Calculated properties

With DFT (r2SCAN), we obtain for SmMnSbO [No. 129] a principal EFG component Vzz at the Mn site of 1.37 ×10²¹ V/m², an electric field gradient asymmetry η at the manganese nucleus of 0.00, a Mn quadrupolar coupling constant CQ (absolute value) of 10.9 MHz, a highest nuclear quadrupole resonance frequency of manganese of 3.27 MHz, a principal EFG component Vzz at the Sb site of -3.49 ×10²¹ V/m² and an electric field gradient asymmetry η at the antimony nucleus of 0.00.